Calculated properties

| Compound | Case | Theory | Remark | (+6/+5) charge transition level above the a-In2O3 VBM [eV] |
|---|---|---|---|---|
| O vacancy whose neighbors include 2 N in place of 2 O, near the interface of a-HfO2 on a-In2O3 | a-HfO2 side of interface 1, d = 0.0 Å | r2SCAN meta-GGA | one site in one model; involves a charge at which two N have bonded as N2 or its anion; the defect moves or rebonds away from this site; includes a wider rearrangement of the stack; an unsure charge correction; its depth differs with its charge; the same calculation in HSE06 missed its lab check | 0.82 |